Simulation summary

Formula	Symmetry	Case	Functional	Remark	Result
amorphous indium-zinc oxide (1:3 In:Zn)	-	O atom (bonded to 4 Zn; 2.95 Å from the defect) at an O vacancy holding one H (charge +1; as H on metal; the missing O was bonded to 1 In and 3 Zn; nearest metals Zn at 1.7 Å, Zn at 2.2 Å, In at 2.2 Å, Zn at 2.5 Å and Zn at 3.2 Å)	r²SCAN	not checked against measurements; a learned potential made the glass; without the cell's charged background, about 0.2 eV higher per unit of positive charge; with the core hole its sign may differ	initial-state O 1s binding-energy shift (relative to its element's mean in the defect-free film) -0.10 eV; initial-state O 1s binding-energy shift (relative to the same atom without the defect) 0.18 eV
bare hexagonal La2O3(0001)	-	band of the Hf-O stretch of O bonded to Hf and two La (one mode per cell) at the reacting site after the step HfCl4 → HfCl3* + Cl*, 1.2 nm² cell	rev-vdW-DF2	such values missed their lab check in r2SCAN+rVV10; other bonds also changed, which the equation doesn't show; the product may have lower forms	harmonic wavenumber 670 cm-1
the reaction Al(CH3CH(CH2)CH3)2(EtCp)* → Al(CH3CH(CH2)CH3)(EtCp)* + CH3CH(CH2)CH3* on Al-terminated NiAl(100)	-	-	harmonic transition-state theory on optB88-vdW//rev-vdW-DF2	the same calculation in rev-vdW-DF2 missed its lab check on barriers; a bond is so stretched that an adsorbate may be little more than its pieces; an adsorbate's ring lies on the surface, and has nearly left its metal; no saddle was found on the path	log10 of the forward rate constant in s⁻¹ (200 °C) 12.6; log10 of the forward rate constant in s⁻¹ (300 °C) 12.8; log10 of the forward rate constant in s⁻¹ (400 °C) 12.9
antipolar orthorhombic (Pbca) HfO$_2$ doped with 12.5 cat.% Tb, charge-compensated by oxygen vacancies on 3.12% of the O sites	-	stress-free, one quasi-random Hf28Tb4O62 cell	r2SCAN+rVV10	-	effective coordination number of Tb 6.7; mean bond length of Tb 2.303 Å; effective coordination number of Hf 6.6; mean bond length of Hf 2.126 Å; effective coordination number of O 3.4; mean bond length of O 2.138 Å
a single Pb adatom on Ru(10-10)	-	-	GGA-PBEsol	-	distance to the nearest Ru atom (at its lowest site) 2.82 Å; height above the clean surface's outermost atom (at its lowest site) 1.85 Å; Bader charge (at its lowest site) 0.31 e; magnitude of its Hirshfeld spin moment (at its lowest site) 0.00 μB
amorphous-phase Na$_2$Si$_2$O$_5$	-	reaction Si-O + HF → Si-F + H-O of one molecule with one Si-O bond, at one 1.67 Å bond picked as typical, with the attacked Si bonded to 4 O, and the leaving O to 2 Si at an angle of 128° to the bond	PBE0-D3(BJ) on r2SCAN+rVV10 geometries	a learned potential made the glass	computed gap of the cell at Γ (before the molecule comes) 5.85 eV; computed gap of the cell at Γ (with the molecule beside it, before it reacts) 6.00 eV; computed gap of the cell at Γ (in the product) 5.95 eV
HfSSe/HfSe$_2$ heterobilayer (top/bottom) in AbC/BaC stacking, upper layer S-Hf-Se bottom to top	-	sites lettered from the bottom, anions in capitals, strained to a common lattice	optB86b-vdW	not checked against measurements	electrostatic potential step (vacuum above minus below) -60.9 mV; interlayer shear mode of rigid layers 11.8 cm-1; interlayer breathing mode of rigid layers 27.9 cm-1
wurtzite GaN	P63mc	Fe on Ga's site next to In on Ga's site, net spin 5 μB at charge 0 and 4 μB at charge -1, in a metastable form at charge -1	HISS	such barriers missed their lab check, and real ones can be far lower	classical capture barrier from the configuration-coordinate curves (electron capture at charge 0) 0.20 eV; Marcus capture barrier (electron capture at charge 0) 0.17 eV; classical capture barrier from the configuration-coordinate curves (hole capture at charge -1) 1.92 eV; Marcus capture barrier (hole capture at charge -1) 1.92 eV
clean (0001) surface of AlN with aluminum adatoms in a 2×2 pattern	-	reaction Zn(C2H5)2(g) → ZnC2H5* + C2H5* (dissociative adsorption; ZnC2H5 goes to the Al adatom and C2H5 to the Al rest atom) at an adatom and the nearest rest atom (bare Al and bare Al), 1.00 nm² cell	r2SCAN+rVV10	-	change in the cell's outward dipole (with the products adsorbed, from the surface before the step) -0.05 e Å
hydroxylated rutile-phase SnO$_2$(110) bearing 4.7 terminal and 4.7 bridging OH groups per nm²	-	reaction O-InCl2* + H2O → O-InCl(OH)* + HCl (co-reactant's ligand exchange; following O-H* + InCl3 → O-InCl2* + HCl; the grafted In is bonded to one O and one OH of the surface), 1.29 nm² cell	RPBE//r2SCAN+rVV10	not checked against measurements; other bonds change too; sensitive to the slab's thickness	reaction energy (from the separated reactants to the separated products) 0.59 eV; desorption energy of the gaseous product -0.02 eV
bare (111) face of Cu$_2$O	-	C atom (bonded to 2 O and C) of intact adsorbed acetic acid, coverage 0.81 per nm²	PBEsol ΔSCF on r2SCAN+rVV10 geometries	not checked against measurements; another termination may be more stable; the surface is metastable, as it has a lower form; includes a rearrangement of the slab; less sure, as electrons probably drifted into a level that the hole pulls down	core-level C 1s binding-energy shift (relative to C bonded to 2 O and C in gaseous AcOH) -1.83 eV
surface-hydroxylated α-Al$_2$O$_3$(0001) with bridge-bonded OH at an areal density of 15.3 nm⁻²	-	band of the Hf-O stretch of O bonded to two Al and Hf (mixed with the Al-O stretch of O bonded to two Al and Hf; one mode per cell) at the reacting site after the step O-H* + HfI4 → O-HfI3* + HI, 1.4 nm² cell	r2SCAN+rVV10	such values missed their lab check in r2SCAN+rVV10; the product may have lower forms	harmonic wavenumber 771 cm-1; harmonic wavenumber with D in place of H 769 cm-1